- AlI$_3$(ads) → AlI$_2$(ads) + I(ads) on θ-CuAl$_2$(001) (Al termination, Cl precoverage 8.2 nm⁻²), 1.46 nm² cell: optB88-vdW//rev-vdW-DF2 (remark: the same calculation in rev-vdW-DF2 missed its lab check on clean surfaces' barriers; the surface itself rearranges; the layer rearranges into a higher form than its reference, and a lower one may exist; any barrier to entering the layer is left out) energy of the transition state relative to the gas-phase reactant -0.29 eV
- clean 2×2-reconstructed AlN(0001) with aluminum adatoms, reaction PH3(g) → PH2* + H* (dissociative adsorption; PH2 goes to the Al rest atom and H to the Al adatom) at an adatom and the nearest rest atom (bare Al and bare Al), 1.00 nm² cell: r2SCAN+rVV10 P-Al distance at the transition state (a bond that the reaction forms) 2.39 Å, H-Al distance at the transition state (a bond that the reaction forms) 2.09 Å, P-H distance at the transition state (a bond that the reaction breaks) 1.66 Å, lower bound on the transition state's imaginary frequency 869 cm-1
- intermediate in the aqueous cleavage of the Si-C bond of Si(OH)3-CH3 (a cluster model of a low-k organosilicate) by HF, 1 further explicit water, etchant at 1 mol/L, associative path; at this point: adduct: ωB97M-V/SMD//B3LYP-D4 Si-C Wiberg bond order (bond to the leaving group) 0.69, intrinsic atomic orbital charge on the central Si 1.84 e, intrinsic atomic orbital charge on the leaving C -0.97 e, Si-F Wiberg bond order (new bond) 0.43
- bare GaAs(110), Zr atom (bonded to 4 N, and to As of the surface) of intact adsorbed Zr(NMe2)4, coverage 0.74 per nm²: r2SCAN on r2SCAN+rVV10 geometries Bader charge of Zr (ground state) 2.29 e
- reaction Mo(CH2CHCH2)Cp(CO)2* + O* → Mo(cyclo[CCHCHCHCH])(CH2CHCH2)(CO)2* + OH* on Mo(110) precovered with 9.1 O per nm², 1.75 nm² cell: harmonic transition-state theory on r2SCAN+rVV10//rev-vdW-DF2 (remark: the same calculation in rev-vdW-DF2 missed its lab check on clean surfaces' barriers; may be too fast, as any rise to the separated fragments isn't counted) log10 of the forward rate constant in s⁻¹ (200 °C, per site at unit coverages) -7.1, log10 of the forward rate constant in s⁻¹ (300 °C, per site at unit coverages) -3.8, log10 of the forward rate constant in s⁻¹ (400 °C, per site at unit coverages) -1.5
- α-cristobalite SiO$_2$(101) slab with single (Q3) silanols at a coverage of 4.9 nm⁻², C atom (in C5H14InO; bonded to 3 H and C; one of 2 alike) of reacted InMe2(OiPr) (turned into C5H14InO (with H from the slab, on O)), coverage 0.61 per nm²: PBEsol ΔSCF on r2SCAN+rVV10 geometries (remark: not checked against measurements; other products may be lower) core-level C 1s binding-energy shift (relative to C bonded to 3 H and C in gaseous InMe2(OiPr), a mean over 2 such atoms) 0.62 eV
- wurtzite ZnO (space group #186), molybdenum-on-zinc substitution, charge +2, spin 1, about C3v symmetry, nucleus: O with 1 Mo at 1.91 Å and 3 Zn at 2.05 to 2.13 Å, 1.91 Å from the atom with the most spin, mean of 3 alike: HSE principal ¹⁷O hyperfine value (smallest in size) 4.86 MHz, principal ¹⁷O hyperfine value (middle in size) 6.70 MHz, principal ¹⁷O hyperfine value (largest in size) -10.6 MHz, core-polarization part of the isotropic ¹⁷O hyperfine coupling 2.00 MHz
- reactant complex of the gas-phase abstraction Co(acac)2 + O → Co(CH3C(O)CHC(CH2)O)(acac) + OH, sextet; acac: acetylacetonate: ωB97X-D3(BJ) entropy at 298 K and 1 bar relative to the separated reactants -118.9 J/(mol K), Co-O distance (additional bond between the two reactants) 1.74 Å, Co-O Mayer bond order (additional bond between the two reactants) 1.29, total Hirshfeld charge on the first reactant's atoms 0.21 e, net spin population on the first reactant's atoms 3.68
- single Cr atom adsorbed on Re(0001): RPBE (remark: the same calculation in r2SCAN+rVV10 missed its lab check on metal adatoms; functionals disagree on its spin) adsorption energy from the free atom (negative if bound) -2.619 eV
- α-Ge, phosphorus–arsenic complex (P$_{Ge}$–As$_{Ge}$), net spin 1 μB at charge +1 and 0 μB at charge 0, in a metastable form at charge 0: DD-r2SCAN (remark: the pair isn't bound at some charges; such values missed their lab check) emission width at 0 K (electron capture at charge +1) 0.08 eV, emission width at 0 K (hole capture at charge 0) 0.12 eV
- beta-Ga$_2$O$_3$ (space group #12), tantalum-on-gallium substitution, charge +1, spin 1/2, on the Ga site with 6 O at a mean 2.00 Å, about Cs symmetry, nucleus: Ga with 4 O at 1.83 to 1.85 Å, 3.34 Å from the atom with the most spin, mean of 2 alike: r2SCAN on HSE06 geometries (remark: sensitive to the k-mesh; rough, as it's sensitive to the k-mesh; the isotropic part lacks core polarization; in a test radical the isotropic part was over 25% off the all-electron value) isotropic ⁶⁹Ga hyperfine coupling a 41.4 MHz, axial ⁶⁹Ga hyperfine coupling b (A∥ = a + 2b) 1.85 MHz
- Mn_3 on single-layer MoTe$_2$, lowest form found, unreacted with the surface: r2SCAN+rVV10 (remark: this method missed its lab check; an atom lies within the surface; includes the cost of raising sunken adatoms to the surface; rests on an intact structure that is metastable against reacting with the surface; its magnetic state differs between methods) binding energy per atom against isolated adatoms (positive if bound) -1.00 eV, energy to detach one atom as an isolated adatom -1.54 eV
- pristine TiN(100), surface N atom (bonded to 5 Ti, and to W of the adsorbate; level with the adsorbate-free surface's top heavy atom) beside reacted WCl6 (split into Cl4W (on N and Ti) and 2 × Cl (on Ti)), coverage 0.86 per nm²: r2SCAN ΔSCF on r2SCAN+rVV10 geometries (remark: its lab check passed, but had no case like this; other products may be lower) core-level N 1s binding energy (from the Fermi level, calibrated to one measured line) 397.93 eV, core-level N 1s binding-energy shift (relative to the substrate's own line) 0.71 eV, initial-state part of the N 1s shift (relative to the substrate's own line) 0.68 eV, final-state (screening) part of the N 1s shift (relative to the substrate's own line) 0.03 eV
- initially clean Si(100)-p(2×2) with buckled dimers after adsorption of 6.8 N atoms per nm², 1.18 nm² cell: HSE06//r2SCAN+rVV10 (remark: a rebuilt layer, which a real surface needn't reach; r2SCAN+rVV10 missed its lab check on level shifts) highest occupied level of the slab's upper half (relative to vacuum) -5.26 eV, lowest unoccupied level of the slab's upper half (relative to vacuum) -4.59 eV
- monoclinic HfO2 (space group P21/c), Sn on Hf's site next to interstitial N, charge +2, spin 1/2, about C1 symmetry, nucleus: N with 2 O at 1.34 to 1.37 Å and 4 Hf at 2.38 to 2.94 Å, part of the defect and with the most spin: PBEsol on HSE06 geometries isotropic ¹⁴N hyperfine coupling a 25.7 MHz, axial ¹⁴N hyperfine coupling b (A∥ = a + 2b) 37.1 MHz, quadrupole coupling eQVzz/h of ¹⁴N 5.04 MHz, net spin on the atom (in its Voronoi cell) 0.596 electrons
- aqueous HO$_2$⁻ etch step that breaks the Ta-O bond of the Ta$_2$O$_5$ model cluster TaO(OH)$_2$-OTaO(OH)$_2$ but not the etchant's O-O bond, 3 further explicit waters, etchant at 1 mol/L, a path on which the metal first binds the new group: PBE0-D3(BJ)/SMD//B3LYP-D4 (remark: this method missed its lab check; includes the metal's uptake of water; the metal may hold too few waters; forms with a further bridge, which can be much lower, were left out) Gibbs energy of the fourth transition state relative to the separated reactants (2 H transfers, 25 °C) -92.1 kJ/mol, Gibbs energy of the fourth intermediate relative to the separated reactants (with the bond whole and a new group other than water on the metal, 25 °C) -129.5 kJ/mol, Gibbs energy of the product complex relative to the separated reactants (25 °C) -110.6 kJ/mol
- bare Cu(111), band of the bend of CH bonded to two C and Cu (mixed with the C-C stretch of CH bonded to two C and Cu; C-C stretch of CH bonded to two C; the highest in wavenumber of 8 such; 2 modes per cell) at the reacting site after the step RuCp2 → Ru(C5H5)* + C5H5*, 0.9 nm² cell: rev-vdW-DF2 (remark: not checked against measurements; the product may have lower forms) infrared intensity (per cell, field normal to the surface) 0.0 km/mol
- GaAl3P4 (space group P-43m), interstitial Zn, an ordered alloy: r2SCAN with HSE06 band edges (remark: a further charge may be stable; a lower state may be missing; the guest may have taken a host atom's site) lowest stable charge 0.00 e
- hydrogen-free a-SiOC containing 9 at.% carbon (Si$_{42}$C$_{10}$O$_{64}$ cell), reaction Si-C + H2S → Si-SH + H-C of one molecule with one Si-C bond, at one 2.05 Å bond picked for a low transition state, with the attacked Si bonded to 2 O and 2 C, and the leaving C to 4 Si at angles of 100°, 101° and 113° to the bond: r2SCAN+rVV10 (remark: this method missed its lab check on reaction energies; the glass is a bond-switching model) free energy of reaction (each gas at 1 bar, 25 °C) 0.78 eV, free energy of reaction (each gas at 1 bar, 400 °C) 1.44 eV, free energy of reaction (each gas at 1 bar, 900 °C) 2.28 eV
- perovskite-type SrTiO$_3$ co-doped on the Sr sublattice with 1 Bi and 1 Na per 8 formula units, lowest arrangement found, stress-free, space group P1, pseudocubic axes a ≤ b ≤ c: PBEsol on r2SCAN+rVV10 geometries (remark: not checked against measurements; functionals give different space groups) mean Born effective charge of O along a -3.22 e, mean Born effective charge of O along b -3.16 e, mean Born effective charge of O along c -2.97 e
- amorphous InGaZnO_x (In/Ga/Zn molar ratio 10/1/1), Ga atom (with a share of the trapped electrons; neighbours O at 1.85, 1.87 and 1.96 Å; nearest metal In at 2.70 Å; 1.87 Å from the defect) at an O vacancy holding one H (charge -1; as H on metal; the missing O was bonded to 3 In and 1 Ga; nearest metals In at 1.8 Å, Ga at 1.9 Å, In at 2.4 Å, In at 2.8 Å and In at 3.4 Å): r²SCAN (remark: such values missed their lab check; a learned potential made the glass; it may ionize in a larger cell; metals trap two of the electrons, and in HSE06 such forms are almost never as stable as charge +1; the sign means little, as η is near 1) quadrupole coupling C_Q of ⁷¹Ga 16.7 MHz, field-gradient asymmetry η 0.82
- AlSb (F-43m) with S on 1.56% of the Sb sites (2.7×10²⁰ cm⁻³), periodic array of neutral dopants, at the undoped r2SCAN+rVV10 lattice, site symmetry -43m: r²SCAN (remark: not checked against measurements) mean nearest-neighbor distance of S 2.518 Å, displacement of S from the lattice site 0.00 Å, mean nearest-neighbor distance of the replaced atom in the undoped host 2.667 Å
- wurtzite GaN, silicon–manganese complex (Si$_{Ga}$–Mn$_{Ga}$), charge 0, spin 5/2, about Cs symmetry, nucleus: Ga with 4 N at 1.91 to 1.96 Å, 3.2 Å from the atom with the most spin, mean of 2 alike: PBEsol on HSE06 geometries (remark: the isotropic part lacks core polarization) isotropic ⁶⁹Ga hyperfine coupling a 11.2 MHz, axial ⁶⁹Ga hyperfine coupling b (A∥ = a + 2b) 0.62 MHz
- Y-doped polar orthorhombic ZrO$_2$ (Pca2₁) with Y on 12.5% of cation sites and charge-compensating vacancies on 3.12% of O sites, (001) film at -2% biaxial strain, one quasi-random Zr28Y4O62 cell, single domain, axis 1 the long one and 3 along the polarization as counted from fluorite: GGA-PBEsol (remark: not checked against measurements; a more distorted form of the stress-free polar phase is lower; linear only in small strains) piezoelectric constant e31 3.65 C/m², piezoelectric constant e32 -1.96 C/m², piezoelectric constant e15 0.29 C/m², piezoelectric constant e24 1.12 C/m²